DFT results

According to rSCAN, Hf2PdPt5 [I4/mmm] (remark: doubtful: it includes the strain energy of another functional's geometry) has an energy of mixing from HfPd3 and HfPt3 in the Pm-3m structure of -16.08 meV/atom.